compound  space group  functional  result
Pb2YSbO6  #225  r²SCAN  electric field gradient (EFG) Vzz at lead nuclei 0.00 ×10²¹ V/m²; electric field gradient (EFG) Vzz at yttrium nuclei 0.00 ×10²¹ V/m²; electric field gradient (EFG) Vzz at antimony nuclei 0.00 ×10²¹ V/m²; electric field gradient (EFG) Vzz at oxygen nuclei 4.58 ×10²¹ V/m²; asymmetry parameter of the electric field gradient at O 0.00; abs(CQ) for O 2.84 MHz
Mn2FeB2  #127  r²SCAN  electric field gradient (EFG) Vzz at boron nuclei -0.06 ×10²¹ V/m²; asymmetry parameter of the electric field gradient at B 0.87; abs(CQ) for B 0.064 MHz; highest B NQR frequency 0.036 MHz
Ag2Pb3Br8  #12  r²SCAN+rVV10  electric field gradient (EFG) Vzz at silver nuclei 10.2 ×10²¹ V/m²; asymmetry parameter of the electric field gradient at Ag 0.05
BaMgSn2  #62  r²SCAN  electric field gradient (EFG) Vzz at barium nuclei 4.15 ×10²¹ V/m²; asymmetry parameter of the electric field gradient at Ba 0.11; abs(CQ) for Ba 23.7 MHz; highest Ba NQR frequency 11.9 MHz; electric field gradient (EFG) Vzz at magnesium nuclei 0.64 ×10²¹ V/m²; asymmetry parameter of the electric field gradient at Mg 0.41
Sc8C4O  #166  r²SCAN  electric field gradient (EFG) Vzz at oxygen nuclei -0.88 ×10²¹ V/m²; asymmetry parameter of the electric field gradient at O 0.00; abs(CQ) for O 0.546 MHz; highest O NQR frequency 0.164 MHz
FeNi  Pmma  r²SCAN  electric field gradient (EFG) Vzz at iron nuclei -3.63 ×10²¹ V/m²; asymmetry parameter of the electric field gradient at Fe 0.32; electric field gradient (EFG) Vzz at nickel nuclei 0.80 ×10²¹ V/m²; asymmetry parameter of the electric field gradient at Ni 0.30; abs(CQ) for Ni 3.15 MHz; highest Ni NQR frequency 1.60 MHz
Cr3SeI4Cl3  P3m1  r²SCAN+U+rVV10  electric field gradient (EFG) Vzz at chlorine nuclei -13.3 ×10²¹ V/m²; asymmetry parameter of the electric field gradient at Cl 0.25; abs(CQ) for Cl 26.2 MHz; highest Cl NQR frequency 13.2 MHz
SrZnAsCl  #166  r²SCAN+rVV10  electric field gradient (EFG) Vzz at strontium nuclei 1.10 ×10²¹ V/m²; asymmetry parameter of the electric field gradient at Sr 0.00; abs(CQ) for Sr 8.12 MHz; highest Sr NQR frequency 1.35 MHz; electric field gradient (EFG) Vzz at zinc nuclei 0.018 ×10²¹ V/m²; asymmetry parameter of the electric field gradient at Zn 0.00